Calculated properties

Q: What does LAK on r2SCAN geometries give for an In atom (neighbours O at 2.06, 2.13, 2.14 and 2.32 Å; H at 1.95 Å; nearest metal In at 3.33 Å; 1.95 Å from the defect) at interstitial H (charge -1; as H on metal; nearest metals In at 2.0 Å, In at 2.1 Å, In at 2.1 Å, In at 2.4 Å and In at 4.0 Å) in a-InGaO (In:Ga = 3:1) (remark: such values missed their lab check, which had only other elements; a learned potential made the glass; usually not the lowest form at this charge; the sign means little, as η is near 1)?
A: The C_Q(¹¹⁵In) is -342 MHz and the electric-field-gradient (EFG) asymmetry η is 0.91.